DFT results

compound & space group & system & theory & remark & result \\
\hline
C8Mo2Si3Ti3 & P3m1 & Ga-for-Si substitution (GaSi) (site 1 of 3), 11.1% Ga-doped & PBEsol & - & DOS within ~0.4 eV of EF 0.345 states/eV per atom \\
C2MnY & P6_3/mmc & neutral C vacancy (VC), 32-atom host supercell & HISS & - & DOS within ~0.4 eV of EF 0.204 states/eV per atom; spin polarization ratio near the Fermi energy -13.68 %; maximum local spin moment 3.701 Bohr magnetons \\
WSeTe & C2/m & sheet, 2 layers & vdW-DF & - & E_vac − EF 4.78 eV \\
La2O2Zn & I4/mmm & neutral La interstitial (La_i), 25 atoms per supercell, pure elements as reference & SOGGA11 & doubtful: it includes the strain energy of another functional's geometry & defect formation enthalpy ΔHf 1.79 eV \\
In2O7Ti2 & C2/m & - & MACE-MPA-0 (machine-learned potential) & - & G_VRH 40.62 GPa; E_VRH 109.6 GPa; ν (Hill average) 0.349; vL (polycrystal) 6.143 km s⁻¹; transverse sound velocity vt of the polycrystalline aggregate 2.956 km s⁻¹; Debye temperature ΘD from the average sound velocity 408.5 K \\
Ge6C & C2/m & - & PBEsol & - & DOS within ~0.4 eV of EF 0.083 states/eV per atom \\
F6NaRb2Tl & Fm-3m & Pb-for-Tl substitution (PbTl), substituted fraction x = 1/4 & r²SCAN & - & net μ_spin per cell 1 Bohr magnetons; maximum local spin moment 0.236 Bohr magnetons \\
AgAuS2 (010) & C2/m & 7.2 Å thin film & PBEsol & - & surface energy per unit area 1.05 J m-2 \\